Computed values

melt-quenched amorphous Nb₈.₁Ge₄.₂Al₁.₆Te₁₈.₄O₆₇.₇ by r2SCAN+rVV10 (remark: a learned potential made the glass) => mass density (ρ) 4.996 g/cm3, Young's modulus 54.9 GPa, avg. CN of cations 4.49, bond length averaged over all bonds 1.926 angstrom, energy of formation from the elements -1.75 eV/atom
melt-quenched amorphous Y₁₈.₂Zr₁₈.₂O₆₃.₆ by r2SCAN+rVV10 (remark: a learned potential made the glass) => mass density (ρ) 5.347 g/cm3, Young's modulus 129 GPa, avg. CN of cations 6.49, bond length averaged over all bonds 2.217 angstrom, energy of formation from the elements -3.76 eV/atom
melt-quenched amorphous Si–Al–Y–O–N (30.4 at.% Si, 7.1 at.% Al, 2 at.% Y, 32.7 at.% O and 27.8 at.% N) by r2SCAN+rVV10 (remark: a learned potential made the glass) => mass density (ρ) 2.935 g/cm3, Young's modulus 159 GPa, avg. CN of cations 4.16, bond length averaged over all bonds 1.766 angstrom, energy of formation from the elements -2.10 eV/atom
a-FeHfNiCo (atomic ratio Fe:Hf:Ni:Co = 71:11:11:7) by r2SCAN (remark: a learned potential made the glass) => mass density (ρ) 9.073 g/cm3, average coordination number 12.6, bond length averaged over all bonds 2.631 angstrom, energy of formation from the elements 0.0268 eV/atom
melt-quenched amorphous GeSeS (atomic ratio Ge:Se:S = 24:46:30) by r2SCAN+rVV10 (remark: a learned potential made the glass) => mass density (ρ) 3.522 g/cm3, Young's modulus 13.0 GPa, average coordination number 2.48, bond length averaged over all bonds 2.305 angstrom, energy of formation from the elements -0.158 eV/atom
melt-quenched amorphous Si–Al–O–N (26.4 at.% Si, 14.8 at.% Al, 26.5 at.% O and 32.3 at.% N) by r2SCAN+rVV10 (remark: a learned potential made the glass) => mass density (ρ) 2.966 g/cm3, Young's modulus 182 GPa, avg. CN of cations 4.10, bond length averaged over all bonds 1.756 angstrom, energy of formation from the elements -1.94 eV/atom
melt-quenched amorphous Ga₃₅.₆In₄.₄O₆₀ by r2SCAN+rVV10 (remark: a learned potential made the glass) => mass density (ρ) 5.520 g/cm3, Young's modulus 123 GPa, avg. CN of cations 4.75, bond length averaged over all bonds 1.930 angstrom, energy of formation from the elements -1.98 eV/atom
melt-quenched amorphous Si₂₃.₈P₆Ca₃.₇O₆₆.₄ by r2SCAN+rVV10 (remark: a learned potential made the glass) => mass density (ρ) 2.386 g/cm3, Young's modulus 58.1 GPa, avg. CN of cations 4.16, bond length averaged over all bonds 1.709 angstrom, energy of formation from the elements -2.88 eV/atom
melt-quenched amorphous Al–Si–O–N (25.7 at.% Al, 15.1 at.% Si, 40.3 at.% O and 19 at.% N) by r2SCAN+rVV10 (remark: a learned potential made the glass) => mass density (ρ) 2.949 g/cm3, Young's modulus 157 GPa, avg. CN of cations 4.21, bond length averaged over all bonds 1.778 angstrom, energy of formation from the elements -2.44 eV/atom
amorphous Co59Fe30Nb11 by r2SCAN (remark: a learned potential made the glass) => mass density (ρ) 8.528 g/cm3, average coordination number 12.6, bond length averaged over all bonds 2.581 angstrom, energy of formation from the elements 0.0694 eV/atom
amorphous W59Cu29Al12 by r2SCAN (remark: a learned potential made the glass) => mass density (ρ) 14.54 g/cm3, average coordination number 12.4, bond length averaged over all bonds 2.763 angstrom, energy of formation from the elements 0.319 eV/atom
melt-quenched amorphous Hf₂₃.₇Ti₉.₇O₆₆.₇ by r2SCAN+rVV10 (remark: a learned potential made the glass) => mass density (ρ) 7.995 g/cm3, Young's modulus 139 GPa, avg. CN of cations 6.23, bond length averaged over all bonds 2.062 angstrom, energy of formation from the elements -3.61 eV/atom
melt-quenched amorphous GeSeS (atomic ratio Ge:Se:S = 40:52:8) by r2SCAN+rVV10 (remark: a learned potential made the glass) => mass density (ρ) 4.327 g/cm3, Young's modulus 23.7 GPa, average coordination number 2.74, bond length averaged over all bonds 2.392 angstrom, energy of formation from the elements -0.185 eV/atom
melt-quenched amorphous Al–Ba–Si–O–N (19.6 at.% Al, 17.8 at.% Ba, 8.2 at.% Si, 35.9 at.% O and 18.5 at.% N) by r2SCAN+rVV10 (remark: a learned potential made the glass) => mass density (ρ) 4.216 g/cm3, Young's modulus 72.7 GPa, avg. CN of cations 5.10, bond length averaged over all bonds 2.320 angstrom, energy of formation from the elements -2.47 eV/atom
melt-quenched amorphous Al₁₃.₅Ti₁₃.₂Hf₆.₈Zr₂.₁O₆₄.₄ by r2SCAN+rVV10 (remark: a learned potential made the glass) => mass density (ρ) 5.014 g/cm3, Young's modulus 139 GPa, avg. CN of cations 5.49, bond length averaged over all bonds 1.956 angstrom, energy of formation from the elements -3.38 eV/atom
amorphous Si oxynitride with 65% N by r2SCAN+rVV10 (remark: a learned potential made the glass) => mass density (ρ) 2.853 g/cm3, Young's modulus 193 GPa, avg. CN of cations 4.03, bond length averaged over all bonds 1.711 angstrom, energy of formation from the elements -1.63 eV/atom
melt-quenched amorphous Zr₃₁Hf₂.₃O₆₆.₇ by r2SCAN+rVV10 (remark: a learned potential made the glass) => mass density (ρ) 5.828 g/cm3, Young's modulus 137 GPa, avg. CN of cations 6.60, bond length averaged over all bonds 2.134 angstrom, energy of formation from the elements -3.66 eV/atom
amorphous Si89Y11 oxynitride with 62% N by r2SCAN+rVV10 (remark: a learned potential made the glass) => mass density (ρ) 3.149 g/cm3, Young's modulus 173 GPa, avg. CN of cations 4.22, bond length averaged over all bonds 1.814 angstrom, energy of formation from the elements -1.81 eV/atom
amorphous Al73B11Si8Ti8 oxide by r2SCAN+rVV10 (remark: a learned potential made the glass) => mass density (ρ) 3.043 g/cm3, Young's modulus 140 GPa, avg. CN of cations 4.45, bond length averaged over all bonds 1.775 angstrom, energy of formation from the elements -3.12 eV/atom
melt-quenched amorphous Ga₁₈.₅Si₁₁In₈.₃O₆₂.₂ by r2SCAN+rVV10 (remark: a learned potential made the glass) => mass density (ρ) 4.613 g/cm3, Young's modulus 93.9 GPa, avg. CN of cations 4.61, bond length averaged over all bonds 1.900 angstrom, energy of formation from the elements -2.24 eV/atom
melt-quenched amorphous Si₃₁.₃Zr₂O₆₆.₇ by r2SCAN+rVV10 (remark: a learned potential made the glass) => mass density (ρ) 2.342 g/cm3, Young's modulus 65.3 GPa, avg. CN of cations 4.05, bond length averaged over all bonds 1.646 angstrom, energy of formation from the elements -3.00 eV/atom
amorphous Sn65In21Hf14 oxide by r2SCAN+rVV10 (remark: a learned potential made the glass) => mass density (ρ) 7.164 g/cm3, Young's modulus 140 GPa, avg. CN of cations 6.00, bond length averaged over all bonds 2.099 angstrom, energy of formation from the elements -2.05 eV/atom
melt-quenched amorphous Y₁₉Ti₁₇.₅O₆₃.₅ by r2SCAN+rVV10 (remark: a learned potential made the glass) => mass density (ρ) 4.631 g/cm3, Young's modulus 114 GPa, avg. CN of cations 6.15, bond length averaged over all bonds 2.149 angstrom, energy of formation from the elements -3.64 eV/atom
a-CoZrBP (atomic ratio Co:Zr:B:P = 55:20:6:19) by r2SCAN (remark: a learned potential made the glass) => mass density (ρ) 7.369 g/cm3, average coordination number 11.4, bond length averaged over all bonds 2.597 angstrom, energy of formation from the elements -0.383 eV/atom